Compound  Space group  Case  Functional  Density of states within about 0.4 eV of the Fermi level [states/eV per atom]  Spin polarisation near the Fermi level [%]  Largest spin moment on one atom [μB]
TaNbVWTe8  Cm, No. 8  +4.5% biaxial strain in the (100) plane, other dimensions held  DFT (LDA)  0.641  -7.34  1.322